First-principles data

excess Ru atom in non-crystalline As$_2$Se$_3$, lowest-energy site per supercell, averaged over supercells by DD-PBE0 on r²SCAN geometries (remark: not checked against measurements; a learned potential made the glass; the guest binds to a flaw of the glass in some cells) → (+4/+2) level relative to the valence band maximum 0.06 eV, (+2/0) level relative to the valence band maximum 0.59 eV, (0/-1) level relative to the valence band maximum 1.12 eV